Calculated properties

- Zr3ON2 (space group P-3m1, No. 164): r2SCAN density 7.30 g/cc, energy above the lowest-energy combination of other phases 120 meV per atom, electronic density of states at the Fermi level N(EF) 0.41 per eV per atom